Calculated properties

crystal  space group  theory  modulus of rigidity (G) [GPa]  tensile modulus [GPa]  Poisson's ratio ν  density ρ [g cm⁻³]  K [GPa]  universal anisotropic index
CsInF$_{4}$·2H$_{2}$O  C2/c  r2SCAN  10.7  28.1  0.32  3.71  23.7  0.68